CaGeSb2 (P4/mmm)
functional: DFT-r2SCAN
volume: 25 Å^3/atom

TiPN3 (C2/m), temperature: 300, grain: 20
functional: Boltzmann equation in PET-MAD, on a structure that the potential relaxed and DFT didn't
mean phonon thermal conductivity κph at 300 K and 20 nm grain size from the Boltzmann transport equation with a machine-learned interatomic potential: 7.52 W/(m·K)

Ba4GeTe2 (I-42d), start: r²SCAN
functional: GW (G₀W₀@r2SCAN)
calculated E_gap: 1.2 eV

KHCO2 (Imm2, No. 44)
functional: DFT-r2SCAN
formation energy from the elements: -1.4 eV per atom

ScNbN2 (P63/mmc)
functional: PBEsol, fully quasi-harmonic
full-QHA αV/3 at 300 K (PBEsol): 5.5 ×10⁻⁶ K⁻¹

NaPdH2 (P4/mmm)
functional: DFT-r2SCAN
net spin moment: 0.0 μB per atom

NaSiBO4 (P6_3, No. 173)
functional: r2SCAN+rVV10
lowest optical phonon frequency at Γ: 74 cm^-1
highest Γ-point phonon frequency including LO–TO splitting: 1182 cm^-1

SnPtMgLi (F-43m, No. 216)
functional: isotropic Eliashberg theory in PBEsol
superconducting critical temperature Tc from the isotropic Eliashberg equations: 0.0 K

BeKP (P4/nmm, No. 129)
functional: a calculation of effective masses (r2SCAN on HSE06's structure, without spin-orbit coupling)
avg. mh*: 0.48 m_e
DOS effective mass of electrons mde: 0.45 m_e
electron effective mass in the lightest direction: 0.45 m_e
heaviest principal electron mass: 0.49 m_e
interband spacing to the next-higher band at the electron band edge: 0.10 eV
hole density-of-states effective mass: 2.70 m_e

YLaON (R3m, No. 160)
functional: r2SCAN+rVV10
density: 6.81 g/cm^3
decomposition energy (negative if stable): 40 meV per atom
cohesive energy: 6.61 eV per atom
electronic DOS g(EF): 0.29 per eV per atom

BeBrCl (Pmm2)
functional: r2SCAN+rVV10
density: 3.19 g/cm^3
decomposition energy (negative if stable): 40 meV per atom
cohesive energy: 3.61 eV per atom

BaEuS6 (P-4)
functional: DFT (LDA)
1/α at 30.4 nm (TDDFT): 65.0 nm
1/α at 58.4 nm (TDDFT): 10.8 nm
TD-DFT reflectivity R at λ = 30.4 nm: 0.56 %
TD-DFT reflectivity R at λ = 58.4 nm: 10.8 %
ratio of the absorption depth at 30.4 nm to that at 58.4 nm: 6.0